{"formula": "Cu1 Sb1 Te1(010)", "sg": "Pnma", "case": "t_film = 8.6 Å", "xc": "DFT (r2SCAN)", "theoretical band gap [eV]": 0.00}
{"formula": "Br6 Mg2 Mn1", "sg": "P-31m", "xc": "GW (G₀W₀@r2SCAN)", "theoretical band gap [eV]": 5.57}
{"formula": "TiCu4", "sg": "Pnma", "case": "(100) surface, 6.7 Å film", "xc": "DFT (PBEsol)", "theoretical band gap [eV]": 0.00}
{"formula": "La2 Mg1(001)", "sg": "Cmcm", "case": "t_film = 8.6 Å", "xc": "PBEsol+D3(BJ)", "theoretical band gap [eV]": 0.00}
{"formula": "Pd3 V2", "sg": "Cmcm", "xc": "DFT (r2SCAN)", "theoretical band gap [eV]": 0.00}
{"formula": "TiPd4Al3", "sg": "R-3m", "case": "(11-20) surface, 8.7 Å film", "xc": "HSE12", "theoretical band gap [eV]": 0.00}
{"formula": "Ag4 Ge1 Se2 Si1 Te4", "sg": "Cm", "xc": "evGW0@r2SCAN", "theoretical band gap [eV]": 0.86}
{"formula": "Ge3 Mg2 O8", "sg": "C2/m", "xc": "HSE12s", "theoretical band gap [eV]": 5.80}
{"formula": "As2 Ir1 Sc6", "sg": "P-62m", "xc": "HSE12s", "theoretical band gap [eV]": 0.00}
{"formula": "Ag1 Ge2 Hf1(100)", "sg": "P4/nmm", "case": "t_film = 7.7 Å", "xc": "DFT (r2SCAN)", "theoretical band gap [eV]": 0.00}
{"formula": "As3 B2 In2 Sb1(010)", "sg": "Cm", "case": "t_film = 7.4 Å", "xc": "hybrid DFT (HSE06)", "theoretical band gap [eV]": 0.79}
{"formula": "Al1 Cu2 Fe1 O4(10-10)", "sg": "P-3m1", "case": "t_film = 4.9 Å", "xc": "hybrid DFT (HSE06)", "theoretical band gap [eV]": 1.75}
{"formula": "Cu1 La1 Se3 Sr1", "sg": "P2_1/m", "xc": "SG4", "theoretical band gap [eV]": 0.66}
{"formula": "Ag2 Ge1 S1 Te2(010)", "sg": "Cmc2_1", "case": "t_film = 3.6 Å", "xc": "DFT (PBEsol)", "theoretical band gap [eV]": 1.22}
{"formula": "Ir1 La1 Zn1(11-20)", "sg": "P-6m2", "case": "t_film = 4.3 Å", "xc": "GAM", "theoretical band gap [eV]": 0.00}
{"formula": "Cd3 Ni1(111)", "sg": "Pm-3m", "case": "t_film = 4.7 Å", "xc": "DFT (PBEsol)", "theoretical band gap [eV]": 0.00}
{"formula": "S4 Sn1 Y5(110)", "sg": "I4/m", "case": "t_film = 12.5 Å", "xc": "hybrid DFT (HSE06)", "theoretical band gap [eV]": 0.00}
{"formula": "Na2Fe2OSe2", "sg": "I4/mmm", "case": "(100) surface, 8.0 Å film", "xc": "hybrid DFT (HSE06)", "remark": "doubtful", "theoretical band gap [eV]": 1.14}
{"formula": "Al2 Ca1 Te4(100)", "sg": "I422", "case": "t_film = 12.0 Å", "xc": "sX-LDA", "theoretical band gap [eV]": 2.03}
{"formula": "Sr2ZnGeN", "sg": "P21/m", "case": "(010) surface, 3.8 Å film", "xc": "HISS", "theoretical band gap [eV]": 1.00}
{"formula": "As2 Ga5 N2 Sb1(11-20)", "sg": "R3m", "case": "t_film = 7.4 Å", "xc": "r2SCAN+D3(BJ)", "theoretical band gap [eV]": 1.39}
{"formula": "Mg2 Pd1(100)", "sg": "I4/mcm", "case": "t_film = 12.6 Å", "xc": "HISS", "theoretical band gap [eV]": 0.00}
{"formula": "As4 Ga4 S1 Zn1(11-20)", "sg": "R3m", "case": "t_film = 7.9 Å", "xc": "mBEEF", "theoretical band gap [eV]": 1.59}
{"formula": "Al3 Cu1 Rh2", "sg": "P2/m", "xc": "HISS", "theoretical band gap [eV]": 0.00}